Calculated properties

Task: estimate the harmonic transition-state theory on optB88-vdW//rev-vdW-DF2 result for the reaction Ru(Me-amd)2(CO)2* → Ru(Me-amd)2(CO)* + CO* on Ru(0001) precovered with 5.0 H per nm² (1.59 nm² cell, Me-amd: N,N'-dimethylacetamidinate) (remark: the same calculation in rev-vdW-DF2 missed its lab check on clean surfaces' barriers; the search may have missed a lower arrangement of the layer; may be too fast, as any rise to the separated fragments isn't counted).
Answer: log10 of the forward rate constant in s⁻¹ (200 °C) 10.7, log10 of the forward rate constant in s⁻¹ (300 °C) 11.2 and log10 of the forward rate constant in s⁻¹ (400 °C) 11.6